{"formula": "monoclinic zirconium oxide", "sg": "P2₁/c, #14", "case": "zirconium-site silicon, charge +1, spin 1/2, about C1 symmetry", "xc": "HSE06", "spin population summed over all O atoms [electrons]": 1.03, "spin population summed over all Si atoms [electrons]": 0.00, "spin population summed over all Zr atoms [electrons]": -0.03}
{"formula": "zircon-type ZrSiO₄", "case": "silicon vacancy defect, charge -3, spin 1/2, about Cs symmetry", "xc": "r2SCAN on HSE06 geometries", "remark": "this charge is never the stable one", "spin population summed over all O atoms [electrons]": 1.00, "spin population summed over all Si atoms [electrons]": 0.01, "spin population summed over all Zr atoms [electrons]": -0.01}